DFT results

crystal; symmetry; system; theory; remark; ΔH_f [eV/atom]; experimental value
Ti2Sr2P2OF2; I4/mmm; -; DFT-PBEsol; -; -2.46; -
ZnAt2; I-42d; -; r2SCAN+rVV10; doubtful: it includes the strain energy of another functional's geometry; -0.71; -
In2BiSe; P4/mmm; -; DFT-PBEsol; -; -0.19; -
alpha-ThSi2-type LaSi2; I4_1/amd; -; r2SCAN+D3(BJ); -; -0.74; formation enthalpy -183 kJ/mol (298 K)
NiLaGe; P6_3/mmc; -; AM05; doubtful: it includes the strain energy of another functional's geometry; -0.70; -
ZrNiRh2; Pmmm; -; DFT (LDA); doubtful: it includes the strain energy of another functional's geometry; -0.62; -
AlTi2; Cmcm; -; MACE-MPA-0 (machine-learned potential); -; -0.29; -
InCuGe2O6; R3; -; DFT-r2SCAN; -; -1.60; -
PbSnS2; P4/mmm; -; DFT-HSE06; doubtful: it includes the strain energy of another functional's geometry; -0.43; -
CrV2S4Se2; P3m1; -; r2SCAN+rVV10; doubtful; -0.88; -
CuAl2SbSe2; I-4m2; -; PET-MAD-S 1.6 (machine-learned potential); -; -0.53; -
Ni7Fe6Co; P4/mmm; -; DFT-PBEsol; -; -0.04; -
In4GaP5; R-3m; -; DFT-PBEsol; -; -0.02; -
SrAg2Sn3; P6/mmm; -; RPA@r2SCAN; -; -0.19; -
Zr4Pd3Au; Pm; -; DFT-HSE06; -; -0.70; -
Sn3NiRh2La3; P-62m; -; DFT-PBEsol; -; -0.83; -
CuNiBa2As2; P-6m2; -; DFT-PBEsol; -; -0.75; -
CsCuBr2I; I4/mmm; -; DFT-r2SCAN; -; -1.11; -
Ga2CoIr; P4/mmm; -; DFT-r2SCAN; -; -0.35; -
HfMnIrGe; F-43m; -; RPA@r2SCAN; -; -0.47; -
NiV4InSe8; F-43m; -; vdW-DF2; doubtful; -0.60; -
TlSbF6; R-3m; R-3m before relaxation; DFT-r2SCAN; -; -2.50; -
Zr2LaNaO6; R3; -; N12; doubtful: it includes the strain energy of another functional's geometry; -3.16; -
V2Se5; P2_1/m; -; rev-vdW-DF2; -; -0.39; -